Calculated properties

Q: What does ωB97M-V/SMD//B3LYP-D4 with no outer waters give for the aqueous conversion of [Ge(C2H2O3)(OH)2(H2O)] (trigonal bipyramidal, singlet, ligand bound by 1 alcohol O and 1 carboxyl O) to [Ge(C2H3O3)(OH)3(H2O)] (trigonal bipyramidal, singlet, ligand bound by 1 carboxyl O, protonated at alcohol O) (balanced by liquid water; ligand, in any protonation state: glycolate) (remark: not checked against measurements)?
A: The ΔG° at 25 °C is 23.1 kJ/mol.

Q: What does PBE0-D3(BJ)/SMD//B3LYP-D4 with no outer waters give for the aqueous conversion of [Ba(NO3)(H2O)8]⁺ (distorted capped square antiprismatic, singlet, ligand bound by 1 O) to [Ba(NO3)(H2O)7]⁺ (capped square antiprismatic, singlet, ligand bound by 2 O) (balanced by liquid water; ligand, in any protonation state: nitrate) (remark: not checked against measurements)?
A: The ΔG° at 25 °C is -18.7 kJ/mol.

Q: What does r2SCAN-D4/SMD//B3LYP-D4 with no outer waters give for the aqueous conversion of [TeF(OH)3(H2O)] (distorted square pyramidal, singlet) to [TeF(OH)3] (seesaw, singlet) (balanced by liquid water) (remark: not checked against measurements)?
A: The ΔG° at 25 °C is -10.0 kJ/mol.

Task: estimate the PBE0-D3(BJ)/SMD//B3LYP-D4 with no outer waters result for the aqueous conversion of [MoO2(C9H6NO)(OH)(H2O)] (distorted octahedral, singlet, ligand bound by 1 phenolic O and 1 ring N) to [MoO3(C9H7NO)] (tetrahedral, singlet, ligand bound by 1 phenolic O, protonated at ring N) (balanced by liquid water; ligand, in any protonation state: 8-hydroxyquinolinate) (remark: not checked against measurements).
Answer: ΔG° at 25 °C 9.9 kJ/mol

Task: estimate the ωB97M-V/SMD//B3LYP-D4 with no outer waters result for the aqueous conversion of [Co(C2H4O7P2)(H2O)3]⁻ (octahedral, quintet, ligand bound by 1 alcohol O and 2 phosphoryl O, protonated at phosphoryl O) to [Co(C2H4O7P2)(H2O)2]⁻ (trigonal bipyramidal, quintet, ligand bound by 1 alcohol O and 2 phosphoryl O, protonated at phosphoryl O) (balanced by liquid water; ligand, in any protonation state: 1-hydroxyethane-1,1-diphosphonate) (remark: not checked against measurements; a ligand is largely a radical, so the oxidation state is only formal).
Answer: ΔG° at 25 °C 16.4 kJ/mol

Q: What does ωB97M-V/SMD//B3LYP-D4 with no outer waters give for the aqueous conversion of [MoO2(C3H3O4)(OH)(H2O)] (distorted octahedral, singlet, ligand bound by 2 carboxyl O, protonated at carboxyl O) to [MoO2(C3H3O4)(OH)(H2O)] (octahedral, singlet, ligand bound by 2 carboxyl O, protonated at carboxyl O) (ligand, in any protonation state: malonate) (remark: not checked against measurements)?
A: The ΔG° at 25 °C is 1.6 kJ/mol.

Q: What does ωB97M-V/SMD//B3LYP-D4 with no outer waters give for the aqueous conversion of [Sb(H2SiO4)(OH)2(H2O)]⁻ (seesaw, singlet, ligand bound by 1 O, protonated at O ×2) to [Sb(H2SiO4)(OH)2]⁻ (trigonal pyramidal, singlet, ligand bound by 1 O, protonated at O ×2) (balanced by liquid water; ligand, in any protonation state: silicate) (remark: not checked against measurements)?
A: The ΔG° at 25 °C is -0.1 kJ/mol.

Q: What does r2SCAN-D4/SMD//B3LYP-D4 with no outer waters give for the aqueous conversion of [WO2(C3H2O4)(OH)(H2O)]⁻ (distorted octahedral, singlet, ligand bound by 2 carboxyl O) to [WO2(C3H2O4)(OH)]⁻ (trigonal bipyramidal, singlet, ligand bound by 2 carboxyl O) (balanced by liquid water; ligand, in any protonation state: malonate) (remark: not checked against measurements)?
A: The ΔG° at 25 °C is 8.2 kJ/mol.